First-principles data

DFT (r2SCAN) run on an O vacancy with added S near the interface of nitrided SiO2 on the polar faces of 4H-SiC, 0.9 Å into the amorphous SiO2 from interface 1, the Si face, (0001), of 4H-SiC against nitrided SiO2 (remark: one site in one model; shallow levels aren't counted) finished: stable net charge throughout the forbidden gap of the 4H polytype of SiC = 0.00 e
HISS run on carbon substituted for silicon near the interface of Al2O3 with the (0001) face of 4H-SiC, interface 1: Al2O3 on the (0001) Si-polar face of 4H-SiC, site 5.9 Å into the 4H-SiC, 4 C neighbours (remark: one site in one model; shallow levels aren't counted) finished: stable net charge throughout the forbidden gap of the 4H polytype of SiC = 0.00 e